First-principles data

[PBEsol on HSE06 geometries] cubic Y2O3 (space group Ia-3), interstitial H, charge 0, spin 1/2, about C3 symmetry, nucleus: Y with 6 O at 2.25 to 2.32 Å, 4.14 Å from the atom with the most spin, mean of 3 alike (remark: this charge is never the stable one; the isotropic part lacks core polarization): ⁸⁹Y isotropic hyperfine coupling constant = -0.30 MHz, ⁸⁹Y dipolar hyperfine coupling constant T (A∥ = A_iso + 2T) = -0.22 MHz